Computed values

Compound	Symmetry	Theory	Result	measured
PbHf2N3	#164	r²SCAN+rVV10	ρ_calc 11.65 g cm⁻³; cohesive energy of the solid 6.52 eV per atom; D(EF) 0.084 per eV per atom	-
AcBr3	#176	r²SCAN+rVV10	ρ_calc 5.82 g cm⁻³; energy relative to competing phases -432 meV/atom; cohesive energy of the solid 4.46 eV per atom	density = 5.85 g/cm³ (298 K)
Ac2H	#160	r²SCAN+rVV10	ρ_calc 7.63 g cm⁻³; energy relative to competing phases 65 meV/atom; cohesive energy of the solid 3.62 eV per atom; D(EF) 0.65 per eV per atom	-
K2Li2Be3F10	#43	r²SCAN+rVV10	ρ_calc 2.43 g cm⁻³; energy relative to competing phases 10 meV/atom; cohesive energy of the solid 4.89 eV per atom	-
CuAuAl4	#141	r²SCAN	ρ_calc 6.03 g cm⁻³; energy relative to competing phases 6 meV/atom; cohesive energy of the solid 3.96 eV per atom; D(EF) 0.28 per eV per atom	-
Li5Sc3	#123	r²SCAN	ρ_calc 1.58 g cm⁻³; cohesive energy of the solid 2.43 eV per atom; D(EF) 0.414 per eV per atom	-
Ni3Tl2Se2	R-3m	r²SCAN	ρ_calc 9.44 g cm⁻³; energy relative to competing phases 63 meV/atom; cohesive energy of the solid 3.55 eV per atom; D(EF) 0.41 per eV per atom	-
NH4CuCl2	I-4	r²SCAN+D4	ρ_calc 2.72 g cm⁻³; energy relative to competing phases 16 meV/atom	-
Cs2PtI6	Fm-3m	r²SCAN+rVV10	ρ_calc 5.58 g cm⁻³; energy relative to competing phases -77 meV/atom; cohesive energy of the solid 2.79 eV per atom	-
KCO3	#2	GGA-PBEsol	ρ_calc 2.07 g cm⁻³	-
YZn3	#62	r²SCAN	ρ_calc 6.56 g cm⁻³; energy relative to competing phases -4 meV/atom; cohesive energy of the solid 2.54 eV per atom; D(EF) 0.42 per eV per atom	-
Sr2TiTaO5S	#99	r²SCAN	ρ_calc 5.92 g cm⁻³; cohesive energy of the solid 6.40 eV per atom; D(EF) 0.16 per eV per atom	-
SrHg2F6	#139	r²SCAN	ρ_calc 7.49 g cm⁻³; cohesive energy of the solid 3.37 eV per atom	-
Cs3VO(CO3)(O2)2	#8	r²SCAN	ρ_calc 3.97 g cm⁻³; energy relative to competing phases 48 meV/atom; cohesive energy of the solid 4.66 eV per atom	-
IrGeP	#31	r²SCAN+rVV10	ρ_calc 10.37 g cm⁻³; energy relative to competing phases 7 meV/atom; cohesive energy of the solid 5.61 eV per atom	-
Th2MoC2	#11	r²SCAN	ρ_calc 10.48 g cm⁻³; energy relative to competing phases 73 meV/atom; cohesive energy of the solid 6.83 eV per atom; D(EF) 0.58 per eV per atom	-
C15 TaV2	Fd-3m	r²SCAN	ρ_calc 10.50 g cm⁻³; energy relative to competing phases 15 meV/atom; cohesive energy of the solid 5.89 eV per atom; D(EF) 1.72 per eV per atom	-
Nd2Ge2O7	#14	r²SCAN	ρ_calc 6.22 g cm⁻³; energy relative to competing phases 15 meV/atom	Nd2Ge2O7 (phase not stated): density = 6.16 g/cm³
C15 TiCo2	Fd-3m	r²SCAN	ρ_calc 7.36 g cm⁻³; energy relative to competing phases 48 meV/atom; cohesive energy of the solid 4.94 eV per atom; D(EF) 0.72 per eV per atom	-
Sr2PdCuH6	Fm-3m	r²SCAN	ρ_calc 5.39 g cm⁻³; energy relative to competing phases 58 meV/atom; cohesive energy of the solid 3.03 eV per atom; D(EF) 0.12 per eV per atom	-
Li2MoO4	#15	r²SCAN+rVV10	ρ_calc 4.20 g cm⁻³; energy relative to competing phases 33 meV/atom; cohesive energy of the solid 5.25 eV per atom	Li2MoO4 (R-3): density = 3.03 g/cm³ (single crystal)
TiMnAl2	#123	r²SCAN	ρ_calc 4.36 g cm⁻³; energy relative to competing phases 18 meV/atom; cohesive energy of the solid 4.15 eV per atom; D(EF) 0.66 per eV per atom	-
Rb2PtC2	#164	r²SCAN	ρ_calc 4.93 g cm⁻³; energy relative to competing phases -49 meV/atom; cohesive energy of the solid 4.64 eV per atom	-
Na3Tl2Te	#164	GGA-PBE	ρ_calc 5.52 g cm⁻³; energy relative to competing phases 186 meV/atom; cohesive energy of the solid 1.94 eV per atom; D(EF) 0.58 per eV per atom	-
NaScTe2	R-3m	r²SCAN+rVV10	ρ_calc 4.72 g cm⁻³; energy relative to competing phases -95 meV/atom; cohesive energy of the solid 4.00 eV per atom	-
Rb2ScGaF6	#225	r²SCAN+rVV10	ρ_calc 3.77 g cm⁻³; cohesive energy of the solid 4.69 eV per atom	-
ordered Cs0.5K0.5Sn	#15	r²SCAN+rVV10	ρ_calc 3.91 g cm⁻³; energy relative to competing phases 23 meV/atom; cohesive energy of the solid 2.55 eV per atom	-
PaOs3	#221	GGA-PBEsol	ρ_calc 20.36 g cm⁻³; D(EF) 1.02 per eV per atom	-
RbAlSe2	#122	r²SCAN	ρ_calc 3.72 g cm⁻³; energy relative to competing phases 64 meV/atom; cohesive energy of the solid 3.65 eV per atom	-
TaWTe	P4/nmm	r²SCAN+rVV10	ρ_calc 13.21 g cm⁻³; energy relative to competing phases 215 meV/atom; cohesive energy of the solid 6.47 eV per atom; D(EF) 0.47 per eV per atom	-
LaGeSi	P63/mmc	r²SCAN	ρ_calc 5.75 g cm⁻³; D(EF) 0.688 per eV per atom	-
CsSb2F7	#5	r²SCAN	ρ_calc 4.51 g cm⁻³; energy relative to competing phases 9 meV/atom; cohesive energy of the solid 3.84 eV per atom	-